First-principles data

formula  space group  case  method  remark  result
Y4Te3Se2S2  C2  -  r²SCAN+D3(BJ)-ATM  doubtful: it includes the strain energy of another functional's geometry  energy relative to the composition-weighted average of Y4Te3S4 and Y4Te3Se4 in their C2/m forms 12.60 meV per atom
MnFe2  Cmcm  (100) biaxial strain, ε_∥ = +2.4%, ε_⊥ = 0  PET-OMat-S (machine-learned potential)  without LO-TO splitting  highest-frequency Γ mode without LO–TO splitting 249 cm-1
LiPdGa2  Fm-3m  -  RPA@r²SCAN  -  formation energy from the elements -0.54 eV atom⁻¹
Ag3Sb  Pmmn  (010) plane strained biaxially by +0.75%  DFT-PBEsol  -  lowest ω_opt(Γ) (< 0 if imaginary) 50.71 cm-1
TiMoSiC3  P3m1  -  PET-OMat-S (machine-learned potential)  -  Voigt–Reuss–Hill shear modulus 60.41 GPa; E_Hill 163.5 GPa; elastic stiffness coefficient c11 280.5 GPa; elastic stiffness coefficient c12 120.7 GPa; elastic stiffness coefficient c13 139.5 GPa; elastic stiffness coefficient c33 322.4 GPa
BaSnWO6  P312  -  DFT-PBEsol  -  lowest ω_opt(Γ) (< 0 if imaginary) 75.80 cm-1; orientationally averaged electronic relative permittivity ε_r,∞ 4.161; isotropically averaged refractive index n(λ → ∞) 2.040; signed birefringence (n_ε − n_ω) -0.286
Mg3Se2Te  Imm2  -  PET-MAD-S 1.6 (machine-learned potential)  without LO-TO splitting  highest-frequency Γ mode without LO–TO splitting 296 cm-1
SrZn2PbTeSe3  Pm  -  DD-r²SCANH  -  computed band gap E_g 2.19 eV